Pd4Au4Zn in I4/mmm, no. 139 by DFT-r2SCAN -> atomic volume 15.9 Å^3/atom
Tl3MoF7 in Cm by r2SCAN+U -> mean Mo spin magnetic moment including the spin polarization it induces 2 μB
BaAg2InGa in Imm2, no. 44 by DFT-r2SCAN -> resistivity × MFP, worst axis 22.4 ×10⁻¹⁶ Ω m²
Ca3Ag5Al6 in Pmmn, no. 59 by DFT-r2SCAN -> shortest Ag–Al bond length 2.66 angstrom, shortest Ca–Ag bond length 3.07 angstrom
Sr5Ga2As in I4/mcm, no. 140 by DFT-r2SCAN (remark: metallic, and in good metals electrons carry most of the heat) -> Pugh ratio (K/G) 1.76, longitudinal speed of sound 3.56 km s⁻¹, transverse sound velocity 2.02 km s⁻¹, mean sound velocity v_m 2.25 km s⁻¹, Debye characteristic temperature 209 K, glass limit of κ_lat 0.41 W/m-K
V4Ru5Pd in P4/mmm, no. 123 by DFT-r2SCAN -> second-order elastic constant C11 351 GPa, second-order elastic constant C12 198 GPa, second-order elastic constant C13 199 GPa, second-order elastic constant C33 311 GPa, second-order elastic constant C44 96.7 GPa, second-order elastic constant C66 119 GPa
Rb2NaGdF6 in Fm-3m, 155Gd Mössbauer spectrum by DFT-r2SCAN -> gadolinium isomer shift δ_IS (rel. to source in SmPd3 matrix) 0.52 mm/s, gadolinium nuclear quadrupole coupling e²Qq 0.00 mm/s
Pd6GaAl in P4/mmm, no. 123 by DFT-r2SCAN -> incompressibility 179 GPa
CsRuS2 in C2/m by r2SCAN+rVV10 -> distance to the convex hull 66 meV per atom, cohesive energy (E_coh) 4.24 eV atom⁻¹, ρ_calc 4.53 g cm⁻³
TaW2 in Fmmm, no. 69 by DFT-r2SCAN -> mean imaginary dielectric constant ε₂ due to interband transitions at wavelengths of 800 to 2500 nm 33
K2ZnGeS4 in I-4, no. 82 by r2SCAN+rVV10 -> calculated minimum direct band gap 2.98 eV
Mo12CoSi3 in Pmmm, no. 47 by DFT-r2SCAN -> net spin moment 0.00 μB per atom